Calculated properties

- rhodium monosilicide [P2₁3], B20 structure, [110] uniaxial tensile loading, lateral stresses relaxed to zero: DFT (r2SCAN) separation of the neighboring rhodium atoms pulled apart most under tensile loading to 0% strain 2.891 Å, separation of the neighboring rhodium atoms pulled apart most under tensile loading to 1% strain 2.914 Å, separation of the neighboring rhodium atoms pulled apart most under tensile loading to 2.5% strain 2.951 Å, separation of the neighboring rhodium atoms pulled apart most under tensile loading to 5% strain 3.017 Å, separation of the neighboring rhodium atoms pulled apart most under tensile loading to 7.5% strain 3.088 Å, separation of the neighboring rhodium atoms pulled apart most under tensile loading to 10% strain 3.166 Å